Computed values

Q: What does r2SCAN meta-GGA give for a (211) slab of TiTa<sub>3</sub>N<sub>4</sub> (Pm-3m) (terminated by a half-occupied layer of Ta<sub>2</sub>N<sub>2</sub>, with TiTaN<sub>2</sub> beneath)?
A: The vacuum work function is 4.16 eV.